DFT results

Task: estimate the r2SCAN+DMFT at 600 K with no U on the anions, paramagnetic, at long wavelengths result for Nb2VO4 (space group Pnnm) (double counting: following, bands: r2scan, kelvin: 600, wavelength: 633).
Answer: long-wavelength refractive index from DMFT 3.03